Computed values

| formula | space group | system | theory | remark | result | experimental value |
|---|---|---|---|---|---|---|
| hexagonal WRh<sub>3</sub> | P6<sub>3</sub>/mmc, #194 | As<sub>Rh</sub> defect, 1 out of 18 | PET-OMat-S (machine-learned potential) | - | substitution energy E<sub>sub</sub> 1.29 eV | - |
| tetragonal Ti<sub>2</sub>Nb | I4/mmm, #139 | - | HISS | - | theoretical bandgap energy 0.00 eV | Ti2Nb (phase not stated): band gap = 0 eV (a metal, no gap) |
| tetragonal Cd<sub>2</sub>ZnSeTe<sub>2</sub>(100) slab | I-4m2, #119 | 8.8 Å thick film | hybrid DFT (HSE06) | - | IP 5.81 eV | - |
| Ti3InO | Cmcm | neutral Ti vacancy (14-fold site), 30-atom cell | mBEEF | - | DOS within ~0.4 eV of E<sub>F</sub> 0.691 states/eV per atom | - |
| tetragonal Zr<sub>2</sub>Co<sub>2</sub>Cu(101) slab | P4/mbm, #127 | 12.2 Å thick film | PET-OMat-S (machine-learned potential) | - | γ<sub>surf</sub> 1.67 J/m^2 | - |
| tetragonal Ca<sub>2</sub>Pd<sub>4</sub>CuAs<sub>3</sub> | P-4m2, #115 | neutral Ca<sub>Pd</sub> defect (site 2 of 3), 30-atom supercell, referenced to the pure elements | hybrid DFT (HSE06) | doubtful: it includes the strain energy of another functional's geometry | formation energy -0.41 eV | - |
| orthorhombic Fe<sub>3</sub>PtNi<sub>4</sub> | Cmmm, #65 | - | DFT (LDA) | doubtful: it includes the strain energy of another functional's geometry | E<sub>form</sub> -0.02 eV per atom | - |
| monoclinic ordered Hf<sub>0.25</sub>Zr<sub>0.25</sub>Ti<sub>0.5</sub>SSe | C2/m, #12 | - | HSE06+D3(BJ) | - | K<sub>0</sub> 47 GPa | - |
| cubic CoPtSi | F-43m, #216 | - | PBEsol+SOC | - | DOS within ~0.2 eV of E<sub>F</sub> 0.523 states/eV per atom | - |
| monoclinic Ca<sub>2</sub>Ta<sub>2</sub>O<sub>7</sub>(110) slab | C2/m, #12 | 10.9 Å thick film | HSE12+SOC | - | IP 7.91 eV | - |
| orthorhombic KRbCdSiS<sub>4</sub> | I222, #23 | - | GW (G0W0@r2SCAN) | - | theoretical bandgap energy 4.69 eV | - |
| tetragonal In<sub>3</sub>BiTe<sub>2</sub> | I4/mmm, #139 | - | DFT (r2SCAN) | - | lattice parameter along the a axis 4.426 Å; unit-cell edge length c 18.63 Å | - |
| orthorhombic HBiSe<sub>2</sub>O<sub>6</sub> | Cmc2<sub>1</sub>, #36 | neutral Bi<sub>Se</sub> defect (site 2 of 2), 60-atom supercell, referenced to the pure elements | HSE06+D3(BJ) | doubtful: it includes the strain energy of another functional's geometry | formation energy 1.14 eV | - |
| hexagonal Pt<sub>3</sub>In<sub>2</sub> | P6<sub>3</sub>/mmc, #194 | Na<sub>In</sub> defect (site 2 of 3), 1 out of 16 | hybrid DFT (HSE06) | doubtful | substitution energy E<sub>sub</sub> 1.92 eV | - |
| La2AgZn4Ge3 | C222 | Al substituting for Ge (4-fold site), 1 in 9 | r2SCAN+SOC | - | substitution energy E<sub>sub</sub> -0.06 eV | - |
| orthorhombic InAlO<sub>3</sub>(100) slab | Pnma, #62 | 7.9 Å thick film | DFT (r2SCAN) | - | theoretical minimum vertical band gap 2.213 eV | - |
| monoclinic Fe<sub>2</sub>Nb<sub>2</sub>O<sub>7</sub>(010) slab | C2/m, #12 | 12.1 Å thick film | DFT-PBEsol | - | E<sub>vac</sub> − E<sub>CBM</sub> 4.69 eV | - |
| ZrVAg | P4/nmm | (101) surface, 11.8 Å film | DFT-PBEsol | - | work function Φ 4.02 eV | - |
| C40 NbSi<sub>2</sub>(0001) slab | - | 6.6 Å thick film | DFT (r2SCAN) | - | γ<sub>surf</sub> 2.39 J/m^2 | - |
| MgHfPt2Bi2 | Fdd2 | neutral Mg-on-Pt antisite, 24-atom cell | hybrid DFT (HSE06) | - | theoretical ε(lowest unoccupied) − ε(highest occupied) 0.000 eV | - |
| tetragonal Ta<sub>2</sub>Si | I4/mcm, #140 | Co<sub>Ta</sub> defect, 1 out of 16 | DFT-PBEsol | - | DOS within ~0.4 eV of E<sub>F</sub> 0.606 states/eV per atom | - |
| rhombohedral Sn<sub>2</sub>O<sub>3</sub> | R-3, #148 | - | hybrid DFT (HSE06) | doubtful | conduction-band effective mass 0.93 m_e | - |
| monoclinic ScInGaN<sub>3</sub> | Cm, #8 | - | B1WC | - | theoretical maximum bandgap in the neighbourhood of the Fermi energy 2.411 eV; theoretical ε(lowest unoccupied) − ε(highest occupied) 2.411 eV | - |
| monoclinic CoRh<sub>2</sub>Pd<sub>12</sub> | C2/m, #12 | - | hybrid DFT (HSE06) | doubtful: it includes the strain energy of another functional's geometry | E<sub>form</sub> -0.11 eV per atom | - |